Task: estimate the BEEF-vdW on rescaled rev-vdW-DF2 geometries result for Ta in place of one Mo atom 4.4 Å below the Mo(110) surface (remark: the same calculation in rev-vdW-DF2 missed its lab check on pure metals).
Answer: Ta_Mo defect formation energy with chemical potentials from solid Ta and solid Mo -0.54 eV

Q: What does rev-vdW-DF2 give for P in place of one Rh atom 1.8 Å below the Rh(100) surface (remark: this method missed its lab check on pure metals; metastable, as the impurity lies lower away from the site)?
A: The energy change on replacing one rhodium atom with phosphorus drawn from gaseous PH₃ less 3/2 H₂, the removed atom going to solid rhodium is -0.77 eV and the E_seg (vs. equivalent site 3.7 Å deep, negative when this site is preferred) is -0.40 eV.

Q: What does RPBE on rescaled rev-vdW-DF2 geometries give for Si in place of one Ta atom 2.2 Å below the Ta(110) surface (remark: the same calculation in rev-vdW-DF2 missed its lab check on pure metals)?
A: The Si_Ta defect formation energy with chemical potentials from solid Si and solid Ta is -0.23 eV and the E_seg (vs. equivalent site 4.6 Å deep, negative when this site is preferred) is 0.25 eV.

Task: estimate the r2SCAN+rVV10 on rescaled rev-vdW-DF2 geometries result for substitutional Zr at the Al site 2.5 Å below the Al/Sc-terminated Al₃Sc(111) surface (remark: the same calculation in rev-vdW-DF2 missed its lab check on pure metals).
Answer: Zr_Al defect formation energy with chemical potentials from solid Zr and solid Al 1.00 eV and E_seg (vs. equivalent site 4.9 Å deep, negative when this site is preferred) -0.20 eV

Q: What does RPBE on rescaled rev-vdW-DF2 geometries give for the Si-terminated tetragonal MoSi₂(112) surface with one Si atom at 4.4 Å depth replaced by As (remark: the same calculation in rev-vdW-DF2 missed its lab check on pure metals)?
A: The energy change on replacing one silicon atom with arsenic drawn from gaseous AsH₃ less 3/2 H₂, the removed atom going to solid silicon is 0.33 eV.

Q: What does RPBE on rescaled rev-vdW-DF2 geometries give for O_Ti in TiSi₂(111) (C54 phase, Si-terminated, site depth 1.0 Å) (a < b < c setting, O relaxes off-site) (remark: the same calculation in rev-vdW-DF2 missed its lab check on pure metals; the clean surface is partly reconstructed)?
A: The ΔE for host + H₂O(g) → host with O replacing one Ti + H₂(g) + Ti(s) is 1.56 eV and the E_seg (vs. equivalent site 4.7 Å deep, negative when this site is preferred) is -2.24 eV.

Task: estimate the RPBE on rescaled rev-vdW-DF2 geometries result for Al in place of one Ru atom 0.3 Å below the Ru(10-11) surface (remark: the same calculation in rev-vdW-DF2 missed its lab check on pure metals).
Answer: Al_Ru defect formation energy with chemical potentials from solid Al and solid Ru -1.48 eV and E_seg (vs. equivalent site 4.4 Å deep, negative when this site is preferred) -0.78 eV

Task: estimate the r2SCAN+rVV10 on rescaled rev-vdW-DF2 geometries result for substitutional Ga on one Si site 1.4 Å below the Si-terminated NiSi₂(111) surface (remark: the same calculation in rev-vdW-DF2 missed its lab check on pure metals).
Answer: energy change on replacing one silicon atom with gallium drawn from gaseous GaH₃ less 3/2 H₂, the removed atom going to solid silicon -1.53 eV and E_seg (vs. equivalent site 4.6 Å deep, negative when this site is preferred) 0.32 eV